First-principles data

Formula; Space group; Case; Theory; Remark; Calculated E_gap [eV]
Ca2SnI3; P3m1; start: r²SCAN; GW (G₀W₀@r²SCAN); -; 1.74
NaLi₂Ni(CO₃)(PO₄); P2₁, no. 4; -; r²SCAN+U; -; 4.26
Na7AgPd4Te8; Cm; -; r²SCAN+rVV10; -; 0.39
TlCuMoSe₂S₂; C2, no. 5; -; r²SCAN; -; 0.99
LiRuO3; R3c; -; HSE; -; 1.50
CuGaCl4; I-4; -; r²SCAN; -; 2.39
Mn₃WN₄; Pmn2₁, no. 31; -; HSE; -; 2.84
Fe₄CoBe₂₀Al₅; I4̄, no. 82; -; r²SCAN; -; 0.00
VMn₅C₃; P2/m, no. 10; -; r²SCAN; -; 0.00
CuCoF₈; C2/c, no. 15; -; HSE; -; 1.72
RaAt2; Fm-3m; -; r²SCAN; -; 3.14
half-Heusler YAuSn; -; -; HSE; without spin-orbit coupling; 0.19
ScSbO₄; Cmmm, no. 65; -; DD-r²SCANH with spin-orbit coupling; -; 4.54
LiAg₂F₆; P321, no. 150; -; HSE; -; 1.36
KPbP; P6₃mc, no. 186; -; HSE; -; 0.93
Ba₃NF₃; P2₁/m, no. 11; -; HSE; -; 2.27